Computed values

[DFT (r2SCAN)] amorphous InGaZnO4 of low density (5.24 g/cm³), Zn atom (bonded to 4 O; 3.08 Å from the defect) at interstitial H (charge +1; as a hydroxyl; nearest metals Ga at 2.4 Å, Ga at 2.5 Å, Zn at 2.9 Å, Zn at 3.1 Å and Ga at 3.2 Å) (remark: such values missed their lab check; a learned potential made the glass): ⁶⁷Zn quadrupole coupling constant (C_Q) = 17.4 MHz, ηQ = 0.80